First-principles data

- V5Al in Cmmm: r²SCAN (remark: without LO-TO splitting) highest optical phonon frequency at Γ 393 1/cm
- SrNiSi in P4/nmm: r²SCAN (remark: without LO-TO splitting) highest optical phonon frequency at Γ 359 1/cm
- Mg4CuZn in I422: LDA volume per atom 17.7 Å³ per atom
- Na2MgZnSTe2 in Cm: PET-OMAD-S (machine-learned potential) G_VRH 9.45 GPa, Young's modulus (Voigt–Reuss–Hill average) 24.96 GPa, ν_VRH 0.321, polycrystalline longitudinal sound velocity 3.082 km/s, polycrystalline transverse sound velocity 1.584 km/s, Debye temperature derived from elastic moduli 176.8 K
- Ag3In2GaO6 in C2/m: r²SCAN (remark: doubtful) mh* (harmonic average over directions) 0.911 m₀
- BaSrRh4Ge2As2 in Amm2: PET-OMAD-S (machine-learned potential) volume per atom 19.8 Å³ per atom
- YAl2GaN4 in Pmm2: PET-OMAD-S (machine-learned potential) minimum optical phonon frequency ω_min at the Γ point (imaginary modes negative) 134.5 1/cm
- Sc4As3S in Cmmm: PET-MAD-S 1.6 (machine-learned potential) incompressibility 85 GPa